orthorhombic CaNi<sub>5</sub>Si<sub>3</sub> (Cmcm); r²SCAN; imaginary part of the interband dielectric function at 3 eV 9.2; imaginary part of the interband dielectric function at 5 eV 6.5